Calculated properties

We ran Boltzmann equation in the hybrid HSE06 on MoO(SO4) [P21/m] (temperature: 100) (remark: without scattering by spins) and found that its mean lattice thermal conductivity at 100 K by the Boltzmann equation in HSE06 is 11.09 W/(m K), its lattice thermal conductivity in its worst direction at 100 K by the Boltzmann equation in HSE06 is 6.68 W/(m K) and its ratio of the best direction's lattice thermal conductivity to the worst's at 100 K by the Boltzmann equation in HSE06 is 2.31.